PBE run on PbGe (F-43m), (110) surface, 4.5 Å film finished: mean nearest-neighbour distance = 2.763 Å, slab thickness between the outermost nuclei = 2.938 Å, minimum nearest-neighbour distance = 2.763 Å
PBEsol run on orthorhombic TaVN2 (Imm2), (100) surface, 5.7 Å thick layer finished: mean nearest-neighbour distance = 2.014 Å, slab thickness between the outermost nuclei = 4.193 Å, minimum nearest-neighbour distance = 1.956 Å
PBE run on ScSe, (110) slab, thickness ≈ 12 Å, Te substituted for the outermost Se finished: mean nearest-neighbour distance = 2.690 Å, thickness between the outermost atoms = 10.56 Å, substituent–host nearest-neighbor distance in the film = 2.837 Å
PBEsol run on L11 NiCu, (11-20) surface, 4.9 Å thick layer finished: mean nearest-neighbour distance = 2.393 Å, slab thickness between the outermost nuclei = 3.651 Å, minimum nearest-neighbour distance = 2.371 Å
PBEsol run on orthorhombic HfNiGeSi (Pmn21), (100) surface, 7.8 Å thick layer finished: mean nearest-neighbour distance = 2.435 Å, slab thickness between the outermost nuclei = 6.237 Å, minimum nearest-neighbour distance = 2.269 Å
PBE run on orthorhombic CuS (Cmcm), (001) surface, 13.7 Å film finished: mean nearest-neighbour distance = 2.215 Å, slab thickness between the outermost nuclei = 10.88 Å, minimum nearest-neighbour distance = 2.184 Å
r²SCAN run on orthorhombic HfTaNbC3 (Imm2), (010) surface, 9.0 Å thick layer finished: mean nearest-neighbour distance = 2.168 Å, slab thickness between the outermost nuclei = 6.822 Å, minimum nearest-neighbour distance = 2.057 Å
r²SCAN run on rhombohedral CdGeO3 (R-3c), (11-20) surface, 10.6 Å thick layer (remark: doubtful: the cells may differ in a second way, such as a distortion that only some of them made, so their differences needn't come from the stated change) finished: mean nearest-neighbour distance = 1.912 Å, slab thickness between the outermost nuclei = 10.23 Å, minimum nearest-neighbour distance = 1.782 Å
PBE run on rutile IrO2, (100) surface, 11.3 Å thick layer finished: mean nearest-neighbour distance = 1.968 Å, slab thickness between the outermost nuclei = 11.00 Å, minimum nearest-neighbour distance = 1.954 Å
PBE run on anti-NiAs-type NbN, (10-10) surface, 10.3 Å thick layer finished: mean nearest-neighbour distance = 2.170 Å, slab thickness between the outermost nuclei = 9.083 Å, minimum nearest-neighbour distance = 2.134 Å
PBEsol run on 6H-ZnS, (10-10) surface, 10.9 Å thick layer finished: mean nearest-neighbour distance = 2.239 Å, slab thickness between the outermost nuclei = 10.36 Å, minimum nearest-neighbour distance = 2.086 Å
PBEsol run on low cristobalite (SiO2), (100) surface, 10.0 Å thick layer finished: mean nearest-neighbour distance = 1.595 Å, slab thickness between the outermost nuclei = 9.623 Å, minimum nearest-neighbour distance = 1.531 Å
PBE run on tetragonal LiAuO (I4/mmm), (100) surface, 9.2 Å thick layer finished: mean nearest-neighbour distance = 1.985 Å, slab thickness between the outermost nuclei = 8.109 Å, minimum nearest-neighbour distance = 1.847 Å
PBE run on orthorhombic CuSn4 (Ccce), (110) surface, 5.7 Å thick layer finished: mean nearest-neighbour distance = 2.719 Å, slab thickness between the outermost nuclei = 4.575 Å, minimum nearest-neighbour distance = 2.697 Å
PBE+D3(BJ) run on hexagonal NbSSe (P63mc), 2D sheet, 1 monolayer finished: mean nearest-neighbour distance = 2.513 Å, thickness between the outermost atoms = 3.243 Å, lattice constant a = 3.377 Å
PBE+D3(BJ) run on TiSSe (P3m1), sheet, 1 layer finished: mean nearest-neighbour distance = 2.454 Å, thickness between the outermost atoms = 2.986 Å, lattice constant a = 3.430 Å
PBE run on orthorhombic MnCoPd2 (Pmmm), (110) surface, 8.9 Å thick layer finished: mean nearest-neighbour distance = 2.567 Å, slab thickness between the outermost nuclei = 6.788 Å, minimum nearest-neighbour distance = 2.398 Å
PBEsol run on monoclinic Sc2O3 (C2/m), (100) surface, 5.6 Å thick layer finished: mean nearest-neighbour distance = 2.022 Å, slab thickness between the outermost nuclei = 4.269 Å, minimum nearest-neighbour distance = 2.004 Å
PBEsol run on WMo2 (C2/m), (010) surface, 4.4 Å film finished: mean nearest-neighbour distance = 2.550 Å, slab thickness between the outermost nuclei = 2.038 Å, minimum nearest-neighbour distance = 2.549 Å
PBEsol run on rhombohedral Pb4SnSeTe4 (R3m), (11-20) surface, 4.5 Å thick layer finished: mean nearest-neighbour distance = 2.936 Å, slab thickness between the outermost nuclei = 2.577 Å, minimum nearest-neighbour distance = 2.722 Å
PBEsol run on tetragonal CoPt3Ni2 (P4/mmm), (110) surface, 3.8 Å thick layer finished: mean nearest-neighbour distance = 2.496 Å, slab thickness between the outermost nuclei = 1.856 Å, minimum nearest-neighbour distance = 2.434 Å
PBE+D3(BJ) run on rhombohedral In2TeSe (R3m), 2D sheet, 1 monolayer finished: mean nearest-neighbour distance = 2.755 Å, thickness between the outermost atoms = 5.491 Å, lattice constant a = 4.174 Å
PBEsol run on orthorhombic CdAl2 (Immm), (100) surface, 10.1 Å thick layer finished: mean nearest-neighbour distance = 2.752 Å, slab thickness between the outermost nuclei = 8.785 Å, minimum nearest-neighbour distance = 2.723 Å
PBEsol run on 2H-AlP, (11-20) surface, 9.7 Å thick layer finished: mean nearest-neighbour distance = 2.336 Å, slab thickness between the outermost nuclei = 8.059 Å, minimum nearest-neighbour distance = 2.299 Å